Computed values

| compound | space group | system | functional | remark | mean lattice thermal conductivity with one isotope of each element at 300 K by the Boltzmann equation in r2SCAN+U [W/(m K)] |
|---|---|---|---|---|---|
| Zn2Ni11O13 | Immm | - | r²SCAN+U | without scattering by spins | 23.93 |
| Cu₈Fe₂O₂₁P₄ | C2, #5 | temperature: 300 | r²SCAN+U | without scattering by spins | 1.55 |